| Compound | Case | Method | Remark | Result |
|---|---|---|---|---|
| a-InGaZnO (In:Ga:Zn = 3:1:1) | In atom (bonded to 5 O; 2.59 Å from the defect) at an O vacancy holding one H (charge +1; as H on metal; the missing O was bonded to 2 In and 1 Ga; nearest metals Ga at 1.6 Å, In at 2.2 Å, In at 2.6 Å, In at 3.2 Å and In at 3.6 Å) | DFT-r2SCAN | such values missed their lab check, which had only other elements; a learned potential made the glass | C_Q(¹¹⁵In) 334 MHz; electric field gradient asymmetry parameter 0.12 |
| a-InGaZnO (In:Ga:Zn = 10:1:1) | In atom (bonded to 6 O; 3.53 Å from the defect) at interstitial H (charge -1; as a hydroxyl; nearest metals In at 2.5 Å, In at 2.8 Å, In at 2.8 Å, Ga at 2.8 Å and Zn at 2.9 Å) | DFT-r2SCAN | such values missed their lab check, which had only other elements; a learned potential made the glass; it may ionize in a larger cell; metals trap two of the electrons, and in HSE06 such forms are almost never as stable as charge +1; includes a lasting rearrangement of the glass | C_Q(¹¹⁵In) -105 MHz; electric field gradient asymmetry parameter 0.46 |
| a-InZnO (In:Zn = 1:1) | In atom (bonded to 6 O; 2.80 Å from the defect) at interstitial H (charge -1; as H on metal; nearest metals Zn at 1.6 Å, Zn at 1.8 Å, In at 2.6 Å, In at 2.8 Å and Zn at 3.2 Å) | HSE06 on r2SCAN geometries | such values missed their lab check, which had only other elements; a learned potential made the glass; usually not the lowest form at this charge; includes a lasting rearrangement of the glass; the sign means little, as η is near 1 | C_Q(¹¹⁵In) 95 MHz |
| amorphous In-Ga-Zn oxide (In:Ga:Zn = 4:2:3) | In atom (bonded to 5 O and 1 H; to 5 O without the defect; 1.87 Å from the defect) at an O vacancy holding one H (charge -1; as H on metal; the missing O was bonded to 2 In and 1 Ga; nearest metals In at 1.9 Å, In at 2.1 Å, Ga at 2.9 Å, In at 3.1 Å and Ga at 3.2 Å) | HSE06 on r2SCAN geometries | such values missed their lab check, which had only other elements; a learned potential made the glass; it may ionize in a larger cell; metals trap two of the electrons, and in HSE06 such forms are almost never as stable as charge +1; includes a lasting rearrangement of the glass | C_Q(¹¹⁵In) 76 MHz |
| InGaZnO₄ in the amorphous state | In atom (bonded to 5 O and 1 H; to 6 O without the defect; 1.95 Å from the defect) at an O vacancy holding one H (charge +1; as H on metal; the missing O was bonded to 3 In and 1 Ga; nearest metals In at 1.9 Å, In at 2.1 Å, Ga at 2.4 Å, In at 2.4 Å and Ga at 3.3 Å) | DFT-r2SCAN | such values missed their lab check, which had only other elements; a learned potential made the glass; includes a lasting rearrangement of the glass | C_Q(¹¹⁵In) 227 MHz; electric field gradient asymmetry parameter 0.30 |
| a-InGaZnO (In:Ga:Zn = 2:1:1) | In atom (bonded to 6 O; 2.71 Å from the defect) at interstitial H (charge +1; as a hydroxyl; nearest metals Zn at 2.3 Å, In at 2.6 Å, In at 2.7 Å, In at 2.9 Å and In at 2.9 Å) | LAK on r2SCAN geometries | such values missed their lab check, which had only other elements; a learned potential made the glass | C_Q(¹¹⁵In) 126 MHz |
| a-InGaZnO (In:Ga:Zn = 4:1:1) | In atom (bonded to 5 O; 2.68 Å from the defect) at interstitial H (charge +1; as a hydroxyl; nearest metals In at 2.7 Å, Ga at 2.7 Å, In at 2.7 Å, In at 2.8 Å and In at 2.9 Å) | HSE06 on r2SCAN geometries | such values missed their lab check, which had only other elements; a learned potential made the glass | C_Q(¹¹⁵In) 203 MHz |
| a-InGaZnO (In:Ga:Zn = 3:2:1) | In atom (bonded to 6 O at 2.03 to 2.38 Å), sample 2, generated by quenching, no defect introduced | LAK on r2SCAN geometries | such values missed their lab check, which had only other elements; a learned potential made the glass; the sign means little, as η is near 1 | C_Q(¹¹⁵In) -278 MHz |
| a-InGaO (In:Ga = 1:5) | In atom (bonded to 5 O; 3.94 Å from the defect) at an O vacancy holding one H (charge +1; as H on metal; the missing O was bonded to 3 Ga; nearest metals Ga at 1.8 Å, Ga at 2.2 Å, Ga at 2.3 Å, Ga at 2.8 Å and Ga at 3.4 Å) | HSE06 on r2SCAN geometries | such values missed their lab check, which had only other elements; a learned potential made the glass | C_Q(¹¹⁵In) -322 MHz |
| a-InZnO (In:Zn = 1:2) | In atom (with a share of the trapped electrons; neighbours O at 2.09, 2.30 and 2.31 Å; nearest metal Zn at 2.66 Å; 1.48 Å from the defect) at an O vacancy (charge 0; the missing O was bonded to 2 In and 2 Zn; nearest metals In at 1.5 Å, Zn at 1.9 Å, In at 2.6 Å, Zn at 3.0 Å and Zn at 3.0 Å) | DFT-r2SCAN | such values missed their lab check, which had only other elements; a learned potential made the glass | C_Q(¹¹⁵In) -459 MHz; electric field gradient asymmetry parameter 0.80 |
| In₂O₃ in the amorphous state | In atom (bonded to 6 O; 3.99 Å from the defect) at an O vacancy holding one H (charge +1; as H on metal; the missing O was bonded to 4 In; nearest metals In at 1.8 Å, In at 2.6 Å, In at 2.6 Å, In at 3.6 Å and In at 3.6 Å) | LAK on r2SCAN geometries | such values missed their lab check, which had only other elements; a learned potential made the glass; includes a lasting rearrangement of the glass | C_Q(¹¹⁵In) 120 MHz |
| amorphous In-Ga-Zn oxide (In:Ga:Zn = 3:1:2) | In atom (bonded to 5 O; 2.69 Å from the defect) at interstitial H (charge +1; as a hydroxyl; nearest metals In at 2.6 Å, In at 2.7 Å, In at 2.7 Å, Zn at 2.9 Å and Ga at 3.0 Å) | DFT-r2SCAN | such values missed their lab check, which had only other elements; a learned potential made the glass; the structure isn't a minimum in HSE06 | C_Q(¹¹⁵In) 204 MHz; electric field gradient asymmetry parameter 0.59 |
| a-InGaZnO (In:Ga:Zn = 1:2:1) | In atom (bonded to 5 O at 2.05 to 2.24 Å), sample 2, generated by quenching, no defect introduced | DFT-r2SCAN | such values missed their lab check, which had only other elements; a learned potential made the glass | C_Q(¹¹⁵In) 256 MHz; electric field gradient asymmetry parameter 0.58 |
| a-InGaZnO (In:Ga:Zn = 5:1:3) | In atom (bonded to 6 O; 4.00 Å from the defect) at an O vacancy (charge +2; the missing O was bonded to 3 In and 1 Ga; nearest metals In at 2.3 Å, In at 2.3 Å, Ga at 2.5 Å, In at 2.6 Å and In at 3.4 Å) | HSE06 on r2SCAN geometries | such values missed their lab check, which had only other elements; a learned potential made the glass | C_Q(¹¹⁵In) -127 MHz |
| a-InGaZnO (In:Ga:Zn = 2:3:1) | In atom (bonded to 6 O; 3.04 Å from the defect) at interstitial H (charge -1; as a hydroxyl; nearest metals Zn at 2.5 Å, Ga at 2.6 Å, In at 2.8 Å, In at 2.9 Å and In at 3.0 Å) | HSE06 on r2SCAN geometries | such values missed their lab check, which had only other elements; a learned potential made the glass; metals trap two of the electrons, and in HSE06 such forms are almost never as stable as charge +1; includes a lasting rearrangement of the glass | C_Q(¹¹⁵In) -207 MHz |
| a-InGaO (In:Ga = 1:1) | In atom (bonded to 6 O; 3.63 Å from the defect) at an O vacancy (charge 0; the missing O was bonded to 3 In; nearest metals In at 1.8 Å, In at 2.0 Å, In at 2.0 Å, Ga at 3.2 Å and In at 3.6 Å) | DFT-r2SCAN | such values missed their lab check, which had only other elements; a learned potential made the glass | C_Q(¹¹⁵In) -404 MHz; electric field gradient asymmetry parameter 0.36 |